First-principles data

sodium lanthanum oxide (NaLaO$_{2}$) (I4$_{1}$/amd, No. 141) by at 0 K, the Pockels tensor → max. clamped EO coefficient r$_{ij}$ 0.00 pm/V, maximum clamped n³r/ε (ε along the applied field) 0.00 pm/V, clamped Pockels figure of merit n³r maximised over direction 0.0 pm/V
AuBiO$_{2}$ (R-3m, No. 166) by at 0 K, the Pockels tensor → max. clamped EO coefficient r$_{ij}$ 0.00 pm/V, clamped (n³r/ε)_max with ε along the field 0.00 pm/V, highest clamped EO figure of merit n³r 0.00 pm/V
NaO$_{6}$RbTa$_{2}$ (C2/m, No. 12) by at 0 K, the Pockels tensor → max. clamped EO coefficient r$_{ij}$ 0.00 pm/V, maximum clamped n³r/ε (ε along the applied field) 0.00 pm/V, clamped Pockels figure of merit n³r maximised over direction 0.0 pm/V
As$_{3}$S$_{6}$Sb (P-1, No. 2) by at 0 K, the Pockels tensor → max. clamped EO coefficient r$_{ij}$ 0.00 pm/V, clamped (n³r/ε)_max with ε along the field 0.00 pm/V, highest clamped EO figure of merit n³r 0.00 pm/V
Bi$_{3}$LaO$_{4}$S$_{2}$ (Amm2, No. 38) by at 0 K, r²SCAN → max. clamped EO coefficient r$_{ij}$ 8.92 pm/V, clamped Pockels figure of merit n³r maximised over direction 194.6 pm/V, maximum clamped n³r/ε (ε along the applied field) 2.89 pm/V
α-CaAlF5 (C2/c) by at 0 K, the Pockels tensor → max. clamped EO coefficient r$_{ij}$ 0.00 pm/V, clamped (n³r/ε)_max with ε along the field 0.00 pm/V, highest clamped EO figure of merit n³r 0.00 pm/V
lithium calcium germanate (Li$_{2}$CaGeO$_{4}$) (I-42m, No. 121) by at 0 K, r²SCAN → max. clamped EO coefficient r$_{ij}$ 1.25 pm/V, clamped Pockels figure of merit n³r maximised over direction 6.9 pm/V, maximum clamped n³r/ε (ε along the applied field) 0.57 pm/V
AsNaSe$_{2}$ (Cc, No. 9) by at 0 K, r²SCAN+rVV10 → max. clamped EO coefficient r$_{ij}$ 20.21 pm/V, highest clamped EO figure of merit n³r 454.9 pm/V, clamped (n³r/ε)_max with ε along the field 39.14 pm/V
Ba2ZrSi2O8 (P4bm) by at 0 K, r²SCAN → max. clamped EO coefficient r$_{ij}$ 9.00 pm/V, clamped Pockels figure of merit n³r maximised over direction 49.2 pm/V, maximum clamped n³r/ε (ε along the applied field) 2.25 pm/V
N$_{3}$VZn$_{2}$ (Cmc2$_{1}$, No. 36) by at 0 K, r²SCAN → max. clamped EO coefficient r$_{ij}$ 6.95 pm/V, highest clamped EO figure of merit n³r 157.9 pm/V, clamped (n³r/ε)_max with ε along the field 9.13 pm/V
KNa2NbO4 (I-42m) by at 0 K, r²SCAN → max. clamped EO coefficient r$_{ij}$ 1.60 pm/V, maximum clamped n³r/ε (ε along the applied field) 0.84 pm/V, clamped Pockels figure of merit n³r maximised over direction 7.1 pm/V
BrCa$_{2}$P (R-3m, No. 166) by at 0 K, the Pockels tensor → max. clamped EO coefficient r$_{ij}$ 0.00 pm/V, maximum clamped n³r/ε (ε along the applied field) 0.00 pm/V, clamped Pockels figure of merit n³r maximised over direction 0.0 pm/V
K2NbO3(OH) (Cc) by at 0 K, r²SCAN → max. clamped EO coefficient r$_{ij}$ 59.44 pm/V, clamped Pockels figure of merit n³r maximised over direction 466.0 pm/V, maximum clamped n³r/ε (ε along the applied field) 12.36 pm/V
CsPZn (P-6m2, No. 187) by at 0 K, r²SCAN+rVV10 → max. clamped EO coefficient r$_{ij}$ 1.93 pm/V, highest clamped EO figure of merit n³r 44.3 pm/V, clamped (n³r/ε)_max with ε along the field 3.82 pm/V
CaPb4(PO4)3(OH) (P63) by at 0 K, r²SCAN → max. clamped EO coefficient r$_{ij}$ 3.93 pm/V, clamped Pockels figure of merit n³r maximised over direction 29.2 pm/V, maximum clamped n³r/ε (ε along the applied field) 0.89 pm/V
cadmium hydroxide bromide (Cd(OH)Br) (C2/m, No. 12) by at 0 K, the Pockels tensor → max. clamped EO coefficient r$_{ij}$ 0.00 pm/V, clamped (n³r/ε)_max with ε along the field 0.00 pm/V, highest clamped EO figure of merit n³r 0.00 pm/V